PET-OMat-S (machine-learned potential) gives Al2 Pt4 Sc1 Y1 (P6̄m2) a GH of 49.04 GPa, an aggregate Young's modulus Y (VRH) of 131.2 GPa, a c11 of 211.4 GPa, a c12 of 117.7 GPa, a c13 of 89.30 GPa and a c33 of 199.0 GPa.
r2SCAN+SOC predicts that Mg2B (P-3m1) has a DOS near EF (about ±0.2 eV) of 0.279 states/eV per atom.
DFT (PBEsol) predicts that Al1 Nb1 Ni1 (F4̄3m) has an incompressibility of 163 GPa.
DFT (PBEsol) predicts that InGa2AlP4 (Pmm2) has a lowest zone-centre optic mode frequency (negative when imaginary) of 66.89 cm^-1, a Tr(κL)/3 at 300 K of 31.47 W/m·K and a mean phonon thermal conductivity κph at 300 K, excluding phonon-isotope scattering of 32.05 W/m·K.